Simulation summary

* TiVCN (R3m, no. 160), iron incorporated on the titanium sublattice, 1 in 7: PET-OMat-S (machine-learned potential) substitution energy E_sub 3.6 eV
* Ga2In4PAs5 (P3m1, no. 156), tin incorporated on the arsenic sublattice (site 2 of 5), 1 in 15: DFT-PBE (remark: doubtful: it includes the strain energy of another functional's geometry) substitution energy E_sub 1.4 eV
* RbCu4S3 (P4/mmm), K substituting for Rb, 1 in 4: DFT-PBE substitution energy E_sub 0.0 eV
* Hf2CN (C2, no. 5), sulfur incorporated on the carbon sublattice (site 3 of 3), 1 in 9: DFT-PBE (remark: doubtful) substitution energy E_sub 0.9 eV
* GaAlPSb (R3m), Ge substituting for P, 1 in 7: DFT-PBE (remark: doubtful: it includes the strain energy of another functional's geometry) substitution energy E_sub 0.8 eV
* Ti3Sr2BaO9 (P-3m1, no. 164), vanadium incorporated on the titanium sublattice (site 2 of 2), 1 in 6: DFT-PBE (remark: doubtful: it includes the strain energy of another functional's geometry) substitution energy E_sub 2.2 eV
* Al4Ga4As3Sb5 (P1, no. 1), zinc incorporated on the gallium sublattice (site 1 of 4), 1 in 8: r2SCAN+D3(BJ)+SOC (remark: doubtful: it includes the strain energy of another functional's geometry) substitution energy E_sub 0.3 eV
* ordered AlAs0.75P0.25 (P-43m, no. 215), zinc incorporated on the aluminum sublattice, 1 in 16: PET-OMat-S (machine-learned potential) substitution energy E_sub 1.0 eV
* Si4Ge3Sn (R3m), Mg substituting for Sn, 1 in 4: optB88-vdW (remark: doubtful: it includes the strain energy of another functional's geometry) substitution energy E_sub 0.5 eV
* WC-type NbN (P-6m2), P substituting for N, under -0.5% of biaxial strain in the (0001) plane, 1 in 27: DFT-PBE substitution energy E_sub 2.8 eV
* ordered Ta0.5Nb0.5C (R-3m, no. 166), molybdenum incorporated on the niobium sublattice, 1 in 7: MACE-MPA-0 (machine-learned potential) substitution energy E_sub 1.1 eV
* chalcopyrite GaCuSe2, lead incorporated on the copper sublattice, under -1.6% of biaxial strain in the (001) plane, 1 in 8: WC (remark: doubtful: it includes the strain energy of another functional's geometry) substitution energy E_sub 1.5 eV
* BaSi6N8O (Cm, no. 8), gallium incorporated on the silicon sublattice (next to 3 N and 1 O), 1 in 12: r2SCAN+rVV10 (remark: doubtful: it includes the strain energy of another functional's geometry) substitution energy E_sub 4.3 eV
* InGaS2 (Pmn21), Cl substituting for S (next to 2 Ga and 1 In), 1 in 16: DFT-PBEsol substitution energy E_sub 0.4 eV
* Al2TaTi (Pmmm, no. 47), molybdenum incorporated on the tantalum sublattice, 1 in 8: DFT-PBEsol substitution energy E_sub 0.1 eV
* Bi2Al2Te3 (R-3m, no. 166), bromine incorporated on the tellurium sublattice (3-fold site), 1 in 12: DFT (LDA) (remark: doubtful: it includes the strain energy of another functional's geometry) substitution energy E_sub -0.9 eV
* ordered Mo0.5W0.5Se2 (P-6m2, no. 187), arsenic incorporated on the selenium sublattice (next to 3 W), 1 in 16: r2SCAN+D3(BJ) substitution energy E_sub 1.6 eV
* Ge2Sb4SeTe7 (P1, no. 1), bismuth incorporated on the antimony sublattice (site 3 of 4), 1 in 8: SevenNet-l3i5 (machine-learned potential) (remark: doubtful: it includes the strain energy of another functional's geometry) substitution energy E_sub -0.2 eV
* fluorite-type CoSi2 (Fm-3m), Ni substituting for Co, 1 in 8: DFT-PBEsol substitution energy E_sub 0.0 eV
* rhombohedral TiBaO3, nitrogen incorporated on the oxygen sublattice, 1 in 21: DFT (r2SCAN) substitution energy E_sub 5.2 eV
* InB2PAs2 (P3m1, no. 156), carbon incorporated on the boron sublattice (next to 4 As), 1 in 8: DFT (r2SCAN) substitution energy E_sub 2.9 eV
* Al2GaN3 (P6_3mc, no. 186), zinc incorporated on the gallium sublattice, 1 in 8: PET-MAD-S 1.6 (machine-learned potential) substitution energy E_sub 2.2 eV
* Ta3HfC4 (Pm-3m, no. 221), oxygen incorporated on the carbon sublattice (next to 2 Hf and 4 Ta), 1 in 16: SevenNet-l3i5 (machine-learned potential) substitution energy E_sub -1.8 eV
* ordered Si0.5Ge0.5 (R-3m, no. 166), antimony incorporated on the germanium sublattice, 1 in 14: DFT (r2SCAN) (remark: doubtful) substitution energy E_sub 1.1 eV